DFT results

compound	symmetry	case	theory	remark	result
cubic tantalum carbide	-	H_i center, in the energetically most favorable arrangement on its migration route	RPBE	not checked against measurements	minimum principal component of the elastic dipole tensor (positive = expansive) 3.8 eV; intermediate eigenvalue of the elastic dipole tensor (positive for lattice expansion) 8.0 eV; largest eigenvalue of the defect force-dipole tensor (positive when the defect expands the lattice) 8.0 eV
hcp ruthenium	No. 194	Sc_Ru center	r2SCAN	the same calculation in PBEsol missed its lab check	minimum principal component of the elastic dipole tensor (positive = expansive) 8.8 eV; intermediate eigenvalue of the elastic dipole tensor (positive for lattice expansion) 8.8 eV; largest eigenvalue of the defect force-dipole tensor (positive when the defect expands the lattice) 13.9 eV
α-Al2O3	R-3c	interstitial Zr, in the lowest form on its migration path	PBEsol	a rival form or path lies close; not checked against measurements	lowest eigenvalue of the elastic dipole tensor in charge state +2, with the Fermi level at the VBM (positive for lattice expansion) 34.3 eV; intermediate principal value of the force dipole tensor (elastic dipole, positive for dilation of the crystal) in the +2 charge state, EF at the valence band top 34.3 eV; maximum eigenvalue of the elastic dipole tensor Pij for q = +2 and EF = E_VBM (positive = expansive) 56.8 eV
diamond cubic silicon	-	(B_Si–Ga_Si) defect complex, lowest-energy configuration for each charge state	HSE06	-	lowest eigenvalue of the elastic dipole tensor in charge state -1, with the Fermi level at the VBM (positive for lattice expansion) -11.2 eV; intermediate principal value of the force dipole tensor (elastic dipole, positive for dilation of the crystal) in the -1 charge state, EF at the valence band top -6.1 eV; maximum eigenvalue of the elastic dipole tensor Pij for q = -1 and EF = E_VBM (positive = expansive) -6.1 eV
baddeleyite-type hafnium oxide	-	(C_O–Ti_Hf) defect complex, lowest-energy configuration for each charge state	HSE06	not checked against measurements	lowest eigenvalue of the elastic dipole tensor in charge state +2, with the Fermi level at the VBM (positive for lattice expansion) -7.0 eV; intermediate principal value of the force dipole tensor (elastic dipole, positive for dilation of the crystal) in the +2 charge state, EF at the valence band top -4.7 eV; maximum eigenvalue of the elastic dipole tensor Pij for q = +2 and EF = E_VBM (positive = expansive) 2.9 eV
3C-gallium phosphide	-	(Ge_Ga–V_Ga) defect complex, in the energetically most favorable arrangement on its migration route	r2SCAN	not checked against measurements	lowest eigenvalue of the elastic dipole tensor in charge state -2, with the Fermi level at the VBM (positive for lattice expansion) -7.4 eV; intermediate principal value of the force dipole tensor (elastic dipole, positive for dilation of the crystal) in the -2 charge state, EF at the valence band top -7.1 eV; maximum eigenvalue of the elastic dipole tensor Pij for q = -2 and EF = E_VBM (positive = expansive) -6.7 eV
wurtzite GaN	P63mc	interstitial H next to interstitial H, in its lowest form at each charge	HSE06	the pair may not be bound; not checked against measurements	lowest eigenvalue of the elastic dipole tensor in charge state +2, with the Fermi level at the VBM (positive for lattice expansion) 12.6 eV; intermediate principal value of the force dipole tensor (elastic dipole, positive for dilation of the crystal) in the +2 charge state, EF at the valence band top 16.7 eV; maximum eigenvalue of the elastic dipole tensor Pij for q = +2 and EF = E_VBM (positive = expansive) 16.9 eV
diamond-cubic germanium	-	Ta_Ge center, lowest-energy configuration for each charge state	DD-r2SCAN	-	lowest eigenvalue of the elastic dipole tensor in charge state 0 (positive for lattice expansion) 2.8 eV; second-largest principal component of the elastic dipole tensor for charge state 0 (positive if the defect expands the lattice) 4.5 eV; largest eigenvalue of the defect force-dipole tensor at charge 0 (positive when the defect expands the lattice) 5.8 eV
c-indium oxide	-	F_O center, lowest-energy configuration for each charge state	DD-r2SCAN	not checked against measurements	lowest eigenvalue of the elastic dipole tensor in charge state +1, with the Fermi level at the VBM (positive for lattice expansion) 1.2 eV; intermediate principal value of the force dipole tensor (elastic dipole, positive for dilation of the crystal) in the +1 charge state, EF at the valence band top 2.2 eV; maximum eigenvalue of the elastic dipole tensor Pij for q = +1 and EF = E_VBM (positive = expansive) 3.1 eV
4H-silicon carbide	-	(P_Si–O_i) defect complex, lowest-energy configuration for each charge state	HSE06	not checked against measurements	lowest eigenvalue of the elastic dipole tensor in charge state +1, with the Fermi level at the VBM (positive for lattice expansion) 0.7 eV; intermediate principal value of the force dipole tensor (elastic dipole, positive for dilation of the crystal) in the +1 charge state, EF at the valence band top 5.8 eV; maximum eigenvalue of the elastic dipole tensor Pij for q = +1 and EF = E_VBM (positive = expansive) 24.2 eV
wurtzite zinc oxide	-	Hf_i center, in the energetically most favorable arrangement on its migration route	PBEsol	not checked against measurements	lowest eigenvalue of the elastic dipole tensor in charge state +4, with the Fermi level at the VBM (positive for lattice expansion) 21.9 eV; intermediate principal value of the force dipole tensor (elastic dipole, positive for dilation of the crystal) in the +4 charge state, EF at the valence band top 30.8 eV; maximum eigenvalue of the elastic dipole tensor Pij for q = +4 and EF = E_VBM (positive = expansive) 32.9 eV
monoclinic gallium oxide	-	Na_i center, in the energetically most favorable arrangement on its migration route	HSE06	not checked against measurements	lowest eigenvalue of the elastic dipole tensor in charge state +1, with the Fermi level at the VBM (positive for lattice expansion) 3.0 eV; intermediate principal value of the force dipole tensor (elastic dipole, positive for dilation of the crystal) in the +1 charge state, EF at the valence band top 13.1 eV; maximum eigenvalue of the elastic dipole tensor Pij for q = +1 and EF = E_VBM (positive = expansive) 18.3 eV
HfSiO4 (hafnium silicate)	No. 141	Ti_i center, in the energetically most favorable arrangement on its migration route	r2SCAN	the supercell may bias an open shell's anisotropy; not checked against measurements	lowest eigenvalue of the elastic dipole tensor in charge state +2, with the Fermi level at the VBM (positive for lattice expansion) 9.7 eV; intermediate principal value of the force dipole tensor (elastic dipole, positive for dilation of the crystal) in the +2 charge state, EF at the valence band top 13.2 eV; maximum eigenvalue of the elastic dipole tensor Pij for q = +2 and EF = E_VBM (positive = expansive) 25.5 eV
BN	F-43m	Co on B's site, in its lowest form at each charge	HSE06	not checked against measurements	lowest eigenvalue of the elastic dipole tensor in charge state +1, with the Fermi level at the VBM (positive for lattice expansion) 15.2 eV; intermediate principal value of the force dipole tensor (elastic dipole, positive for dilation of the crystal) in the +1 charge state, EF at the valence band top 15.5 eV; maximum eigenvalue of the elastic dipole tensor Pij for q = +1 and EF = E_VBM (positive = expansive) 26.6 eV
cubic diamond (carbon)	-	K_i center, in the energetically most favorable arrangement on its migration route	PBEsol	a doubtful electronic state; the same calculation in r2SCAN missed its lab check	lowest eigenvalue of the elastic dipole tensor in charge state +1, with the Fermi level at the VBM (positive for lattice expansion) 17.6 eV; intermediate principal value of the force dipole tensor (elastic dipole, positive for dilation of the crystal) in the +1 charge state, EF at the valence band top 17.6 eV; maximum eigenvalue of the elastic dipole tensor Pij for q = +1 and EF = E_VBM (positive = expansive) 115.4 eV
fcc Ir	Fm-3m	In on Ir's site next to a vacancy of Ir, in the lowest form on its migration path	r2SCAN	the same calculation in PBEsol missed its lab check	minimum principal component of the elastic dipole tensor (positive = expansive) -4.6 eV; intermediate eigenvalue of the elastic dipole tensor (positive for lattice expansion) -0.4 eV; largest eigenvalue of the defect force-dipole tensor (positive when the defect expands the lattice) 1.5 eV